Calculated properties

## clean (10-10) surface of wurtzite ZnO, Cl atom (bonded to 2 Zn of the surface) of reacted BCl3 (split into BCl2 (on O and Zn) and Cl (on Zn)), θ = 0.75 nm⁻²
r²SCAN+rVV10 results
remark: other products may be lower
min. Cl-Zn bond length (to surface): 2.30 Å
largest Cl(adsorbate)–Zn(surface) bond distance: 2.40 Å
z coordinate relative to the highest non-hydrogen atom of the slab without adsorbate: 1.8 Å